First-principles data

Q: What does r2SCAN+rVV10 give for V_S+H near the h-BN/1L-MoS2 interface (1L-MoS2 side of interface 1, defect-interface separation 1.5 Å) (remark: one site in one model; includes a wider rearrangement of the stack; the same calculation in HSE06 missed its lab check)?
A: The transition level above valence band of monolayer MoS2 (+1/0) is 0.60 eV and the transition level above valence band of monolayer MoS2 (0/-1) is 1.24 eV.

Task: estimate the r2SCAN+rVV10 result for wurtzite GaN with Li on 8.33% of the cation sites and Ta on 8.33% of the cation sites (stress-free, one quasi-random Ga40Li4Ta4N48 cell, uniform polarization reversal through the layered hexagonal structure).
Answer: mean travel of the anions relative to the cations 1.185 Å and effective charge of an anion over its travel -2.99 e

Task: estimate the DD-PBE0 on HSE06 geometries result for La at the Hf position paired with La at the Hf position (LaHf–LaHf) in monoclinic HfO2 (charge -1, spin 1/2, about C1 symmetry, nucleus: La with 7 O at 2.24 to 2.44 Å, part of the defect, 4.36 Å from the atom with the most spin) (remark: this charge is never the stable one; the isotropic part lacks core polarization).
Answer: isotropic ¹³⁹La hyperfine coupling a 9.02 MHz and axial ¹³⁹La hyperfine coupling b (A∥ = a + 2b) 3.20 MHz

Q: What does ωB97M-V/SMD//B3LYP-D4 give for the aqueous cleavage of the Si-O bond of SiF-O at a corner of the prism Si6O9, on the edge between its two triangles, whose other corners bear H (a cluster model of SiO2) by water (helped by H3PO4) (3 extra explicit H2O, [etchant] = 1 M, associative pathway) (remark: this method missed its lab check)?
A: The electronic energy of the product complex relative to the separated reactants is -39.5 kJ/mol.

Q: What does harmonic transition-state theory on optB88-vdW//rev-vdW-DF2 give for the reaction Ru(CH2CHCHCH2)(PhEt)* → Ru(CH2CHCHCH2)* + PhEt* on Ru(10-15) precovered with 11.8 H per nm² (1.69 nm² cell, PhEt: ethylbenzene) (remark: the same calculation in rev-vdW-DF2 missed its lab check on clean surfaces' barriers; may be too fast, as any rise to the separated fragments isn't counted)?
A: The log10 of the reaction probability per collision from the gas (300 °C, if the layer doesn't block it) is 0.0.

Task: estimate the rev-vdW-DF2 result for the reaction AlH(hfac)* → Al(hfac)* + H* on Cu(111) (hfac: hexafluoroacetylacetonate) (remark: this method missed its lab check).
Answer: activation barrier from the adsorbed reactant 0.18 eV

Task: estimate the DD-r2SCAN result for a substitutional Cl impurity (ClC) in cubic diamond (C) (μ_tot(q = -1) = 2 μB, μ_tot(q = -2) = 1 μB) (remark: such values missed their lab check).
Answer: emission width at 0 K (hole capture at charge -2) 0.26 eV

Q: What does rev-vdW-DF2//r2SCAN+rVV10 give for the reaction Cl(g) → Cl(surface) on Rh(111) surface carrying 8.0 adsorbed chlorine atoms per nm², with no termination before adsorption (periodic surface cell, 0.75 nm² in area) (remark: r2SCAN+rVV10 missed its lab check; r2SCAN+rVV10's magnetism here may be an artefact)?
A: The mean reaction energy (from zero up to this coverage) is -3.20 eV.

Task: estimate the r²SCAN result for zinc blende AlN with Be on 8.33% of the cation sites and Sn on 8.33% of the cation sites (stress-free, one quasi-random Al40Be4Sn4N48 cell) (remark: not checked against measurements).
Answer: lattice constant a 4.389 Å

Q: What does r²SCAN give for an added Nb atom in Ti5Si3 (P63/mcm) (having taken the site of one Ti, which it pushed off)?
A: The magnetic moment of Nb is 0.01 μB, the relaxation volume is 14.4 Å³, the shortest Nb-Si distance is 2.60 Å and the shortest Nb-Ti distance is 3.11 Å.

Q: What does r²SCAN give for ordered Si-for-P substitution (1 per 8 P sites) in InP (F-43m) (F-43m In8P7Si cell, zero net charge, (111)[11-2] shear deformation with all other strains free to relax) (remark: on a k-mesh that may miss the band edges)?
A: The calculated band gap (from the highest filled to the lowest empty level, so zero if the guest adds carriers, at 0% shear strain) is 0.00 eV, the calculated band gap (from the highest filled to the lowest empty level, so zero if the guest adds carriers, at 1.4% shear strain) is 0.00 eV, the calculated band gap (from the highest filled to the lowest empty level, so zero if the guest adds carriers, at 3.5% shear strain) is 0.00 eV, the calculated band gap (from the highest filled to the lowest empty level, so zero if the guest adds carriers, at 7% shear strain) is 0.00 eV, the calculated band gap (from the highest filled to the lowest empty level, so zero if the guest adds carriers, at 10.5% shear strain) is 0.00 eV and the calculated band gap (from the highest filled to the lowest empty level, so zero if the guest adds carriers, at 14% shear strain) is 0.00 eV.

Q: What does RPBE on r2SCAN geometries give for one impact of a neutral 50 eV Ar atom on bare Ge(100)-p(2×2) surface with asymmetric dimers (θ_in = 0°, aimed 0.1 Å from the midpoint of the largest gap between the top atoms, along a line 1.88 Å from Ge 1.6 Å deeper than the top and 0.26 Å from Ge 3.0 Å deeper than the top, surface at 0 K) (remark: not checked against measurements; not converged with the k-mesh; one trajectory, not a mean; too near zero to tell its sign)?
A: The lasting energy change (of the relaxed slab and whatever left it, at rest, over the untouched slab and the free projectile) is 0.43 eV.

Q: What does r²SCAN give for the Ta interstitial (Ta_i) in Al8SbAs7 (F-43m) (ordered alloy)?
A: The Bader charge of the Ta atom (defect charge +2) is 0.61 e, the Bader charge of the Ta atom (defect charge +1) is 0.23 e and the Bader charge of the Ta atom (defect charge 0) is -0.04 e.

Q: What does ωB97M-V/C-PCM//B3LYP-D4 give for hydrolysis of the Al–P bond in the AlP cluster model AlCl2(H2O)-PH2 by H2O in aqueous solution (hydrolytic cleavage in neat water with 3 additional explicit waters) (remark: this method missed its lab check; includes the metal's uptake of water; the metal may hold too few waters)?
A: The Gibbs energy of the reactant complex relative to the separated reactants (25 °C) is -15.3 kJ/mol, the Gibbs energy of the first transition state relative to the separated reactants (H transfer, 25 °C) is 22.1 kJ/mol, the Gibbs energy of the intermediate relative to the separated reactants (with the bond whole and no new group other than water on the metal, 25 °C) is -83.1 kJ/mol, the Gibbs energy of the second transition state relative to the separated reactants (Al-P breaks, 25 °C) is -72.1 kJ/mol and the Gibbs energy of the product complex relative to the separated reactants (25 °C) is -98.0 kJ/mol.

Task: estimate the ωB97M-V/SMD//B3LYP-D4 result for aqueous Sn-O scission with HF as the etching species (Sn(OH)3-OSn(OH)3 cluster for SnO2) (explicit solvation by 2 extra H2O, etchant conc. 1 M, alternate mechanism to the lowest found, via initial addition of the new ligand to the metal) (remark: this method missed its lab check; the metal has fewer neighbors than in many solids, so may react far more easily than its film; the metal may hold too few waters; ωB97M-V's barriers on metals are below measured ones; forms with a further bridge, which can be much lower, were left out).
Answer: Gibbs energy barrier at 25 °C (largest rise from the reactants or any minimum reached first) 43.3 kJ/mol

Q: What does DD-RSH-CAM give for Ba at the B position (BaB) in Al7BN8 (Cm) (ordered alloy) (remark: not converged with the cell's size; this method missed its lab check on levels)?
A: The emission width at 300 K (electron capture at charge 0) is 0.66 eV.

Q: What does r2SCAN+rVV10 give for a loss peak (mostly the Si-H stretch of SiH bonded to three Si) in the infrared difference spectrum (after less before, reacting groups only, field normal to the surface, 20 cm-1 line width) of the step SiH2Cl2(g) → SiH2Cl* + Cl* (at two neighbouring top atoms (bare Si and bare Si)) on Si(111) surface with all other sites capped by H (computational cell 1.2 nm² in area) (remark: not checked against measurements; the product may have lower forms)?
A: The infrared intensity lost (per cell, as that of one line of the same height) is 14 km/mol.

Q: What does HSE give for Hf_In point defect close to the interface of amorphous HfO2 on amorphous In2O3 (1.6 Å into the amorphous In2O3 from interface 1, at a site bonded to 6 O, Fermi level at the VBM of amorphous In2O3, against hcp Hf and tetragonal In) (remark: one site in one model; a hybrid's energy for a metal is a doubtful reference; not checked against measurements)?
A: The formation energy (charge +1) is -8.39 eV.

Q: What does PBEsol on r2SCAN+rVV10 geometries give for a Pt(110)/m-ZrO2(001) (P21/c)/Pt(110) capacitor under short-circuit boundary conditions (8-cation-layer film on the polar-phase lattice, 2-fold axis a parallel to the polar phase's long axis, fcc Pt coherently strained to the film, sharp interfaces, monodomain) (remark: not checked against measurements; the electrode is strained by up to 5.3%; an electrode reconstructed)?
A: The out-of-plane electric field in the film (magnitude) is 0.8 MV/cm.

Task: estimate the PBEsol on HSE06 geometries result for Ca at the Al position paired with Zr at the Al position (CaAl–ZrAl) in AlN (charge +1, spin 1/2, about C1 symmetry, nucleus: N with 4 Al at 1.85 to 1.91 Å, 2.78 Å from the atom with the most spin).
Answer: isotropic ¹⁴N hyperfine coupling a 1.72 MHz, axial ¹⁴N hyperfine coupling b (A∥ = a + 2b) 3.24 MHz, quadrupole coupling eQVzz/h of ¹⁴N 0.08 MHz and net spin on the atom (in its Voronoi cell) 0.060 electrons

Task: estimate the HSE result for Au at the Ga position (AuGa) in GaAs (charge 0, spin 1, about C3v symmetry, nucleus: As with 3 Ga at 2.43 to 2.46 Å and 1 Au at 2.53 Å, 2.53 Å from the atom with the most spin, mean of 3 alike) (remark: the ground state is unsure; sensitive to the k-mesh; rough, as it's sensitive to the k-mesh).
Answer: quadrupole coupling eQVzz/h of ⁷⁵As 54.9 MHz and field-gradient asymmetry η 0.27

Q: What does RPBE//rev-vdW-DF2 give for the WO(OH)Cl2* + H* → WOCl2* + H2O* step on the (110) surface of W (remark: the path's real top is probably higher; only an estimate, as no saddle converged; further bonds break past the saddle)?
A: The activation barrier from the separately adsorbed reactants is 1.43 eV.

Q: What does ωB97X-D3(BJ) give for the gas-phase abstraction B(CH3)3 + OH → B(CH2)(CH3)2 + H2O?
A: The reaction entropy at 298 K and 1 bar is 13.1 J/(mol K) and the zero-point contribution to the reaction enthalpy is 1.3 kJ/mol.

Task: estimate the r2SCAN on HSE06 geometries result for N at the O position paired with Zn at the Al position (NO–ZnAl) in alpha-Al2O3 (R-3c) (charge -1, spin 1/2, about C1 symmetry, nucleus: O with 3 Al at 1.81 to 1.91 Å and 1 Zn at 2.19 Å, 2.67 Å from the atom with the most spin) (remark: in a test radical the isotropic part was over 25% off the all-electron value).
Answer: isotropic ¹⁷O hyperfine coupling a -11.5 MHz and axial ¹⁷O hyperfine coupling b (A∥ = a + 2b) -4.46 MHz

Task: estimate the r²SCAN result for RuAl (Pm-3m) (stretched along [210], otherwise unconstrained) (remark: this method missed its lab check; in r2SCAN an instability sets in before the peak).
Answer: ideal tensile strength (first peak of the true stress) 31.4 GPa and ratio of the ideal strength to the Young's modulus 0.112

Task: estimate the PBEsol on HSE06 geometries result for Ca at the Y position paired with Zr at the Y position (CaY–ZrY) in C-type Y2O3 (charge -1, spin 1/2, on the Y site with 6 O at a mean 2.28 Å and the Y site with 6 O at a mean 2.28 Å, about C1 symmetry, nucleus: Y with 6 O at 2.24 to 2.39 Å, 3.8 Å from the atom with the most spin) (remark: hardly checked against measurements for such a metal; the orbital term is left out, and may be large; the isotropic part lacks core polarization).
Answer: isotropic ⁸⁹Y hyperfine coupling a -17.0 MHz and axial ⁸⁹Y hyperfine coupling b (A∥ = a + 2b) -2.16 MHz

Task: estimate the r2SCAN+rVV10//rev-vdW-DF2 result for SiH3SiHSiH3 adsorbed on the CO-precovered (3.4 nm⁻²), Co/Si-terminated CoSi(100) surface (slab area 1.17 × 10⁻¹⁴ cm² per cell) (remark: the same calculation in rev-vdW-DF2 missed its lab check on clean surfaces; an adsorbate has partly split; the slab's lower magnetic state isn't used).
Answer: formation energy (against SiH4(g) and H2(g)) -3.48 eV and change in adsorption energy from the clean surface (positive if weaker) 0.47 eV

Task: estimate the ωB97M-V/C-PCM//B3LYP-D4 result for the cleavage of the Si–O bond by aqueous F⁻ in the SiH2(GeH3)-OH cluster model of SiGe (3 extra explicit H2O, [etchant] = 1 M, associative pathway) (remark: this method missed its lab check; no saddle was found, so a constrained structure stands in for it).
Answer: Gibbs energy of the first transition state relative to the separated reactants (Si-F forms, 25 °C) 47.2 kJ/mol and Gibbs energy of the second transition state relative to the separated reactants (Si-O breaks and H transfer, 25 °C) 90.3 kJ/mol

Task: estimate the RPBE result for interfacial diffusion of P at the Rh(111)/TaN(0001) coincidence interface with N-terminated WC-type TaN (coincidence-site match of 16:13 surface cells, θ = 13.9°, TaN strain 1.5%, 1.5%) (remark: the same calculation in r2SCAN missed its lab check; an idealized interface).
Answer: activation energy including any defect formation (along [-101]) 1.04 eV, activation energy including any defect formation (along [1-21]) 1.04 eV, activation energy in the easiest direction minus the bulk's -0.85 eV and activation energy in the easiest direction minus the bulk's, plus the segregation energy -1.99 eV

Q: What does LAK on r2SCAN geometries give for an O atom (bonded to 3 In and 1 Ga; 3.24 Å from the defect) at interstitial H (charge +1; as a hydroxyl; nearest metals In at 2.5 Å, In at 2.5 Å, In at 2.7 Å, Ga at 2.7 Å and Ga at 2.7 Å) in In-Ga-O in the amorphous phase (In:Ga at. ratio 1:2) (remark: such values missed their lab check; a learned potential made the glass)?
A: The quadrupole coupling C_Q of ¹⁷O is -1.80 MHz.

Q: What does rev-vdW-DF2 give for the transition state for diffusion of B into the Al-terminated Al3Ti(110) surface (1.4 B atoms/nm², between its most stable site on the surface and that up to 2.15 Å deep) (remark: the highest saddle may be that of a move along the surface)?
A: The height of B above the clean surface's top atoms is 0.36 Å, the distance from B to the nearest Ti is 2.08 Å, the distance from B to the nearest Al is 2.08 Å and the Bader charge of B is -1.95 e.

Task: estimate the rev-vdW-DF2 result for a layer of atomic N on the Al/Ir-terminated IrAl(110) surface (5.9 N atoms/nm²) (remark: this method missed its lab check on pure metals; the layer reconstructs the surface, and other reconstructions may be lower; metastable, as a structure with two adatoms bonded lies lower).
Answer: mean adsorption energy per N atom (N taken from gaseous NH3 minus 3/2 H2, negative if exothermic) 1.21 eV